Computed values

| compound | symmetry | system | theory | remark | result |
|---|---|---|---|---|---|
| 2H-WSe<sub>2</sub> | - | under uniaxial strain of +3% in the [11-20] direction | CHGNet 0.3.0+D3(BJ) (machine-learned potential) | - | E<sub>strain</sub> 6.249 meV per atom; uniaxial normal stress (compression negative) 3.116 GPa |
| NbTiSr<sub>2</sub>O<sub>6</sub> | #87 | ε<sub>biax</sub> = +3% in the (001) plane | MACE-MPA-0 (machine-learned potential) | - | E<sub>strain</sub> 20.15 meV per atom; mean biaxial stress (tension positive) 8.079 GPa |
| Ge-III | - | under uniaxial strain of +0.75% in the [110] direction | Tersoff (force field) | - | E<sub>strain</sub> 0.253 meV per atom; uniaxial normal stress (compression negative) 0.487 GPa |
| 2H-SnS2 | P-3m1 | -1.6% biaxial strain in the (0001) plane | PBE+D3(BJ) | - | E<sub>strain</sub> 5.635 meV per atom; mean biaxial stress (tension positive) -2.518 GPa |
| GeSi<sub>2</sub> | #119 | (001) plane strained biaxially by +1%, remaining dimensions unchanged | Tersoff (force field) | - | E<sub>strain</sub> 2.629 meV per atom; mean biaxial stress (tension positive) 1.978 GPa |
| Cr<sub>2</sub>ZnO<sub>4</sub> | #227 | ε<sub>biax</sub> = -1.2% in the (001) plane | LDA+U | not the ground state; doubtful: it includes the strain energy of another functional's geometry | E<sub>strain</sub> 1.397 meV per atom |
| LiKHI | #99 | ε<sub>biax</sub> = -1.5% in the (100) plane | PET-MAD-S 1.6 (machine-learned potential) | - | E<sub>strain</sub> 1.598 meV per atom; mean biaxial stress (tension positive) -0.654 GPa |
| GeSi2O6 | C222 | -1% uniaxial strain along [100] | PBE | - | E<sub>strain</sub> 0.582 meV per atom; uniaxial normal stress (compression negative) -1.138 GPa |